cubic IrPd3 in Pm-3m, #221 by DFT-PBEsol → shear modulus (Hill average) 97.37 GPa, Young's modulus (Hill average) 258.6 GPa, elastic constant C11 333.5 GPa, elastic constant C12 208.3 GPa, elastic constant C44 131.0 GPa, Poisson's ratio (Hill average) 0.328
tetragonal CrNi2Ga in P4/mmm, #123 by DFT-r2SCAN → net moment 1.07 μB per atom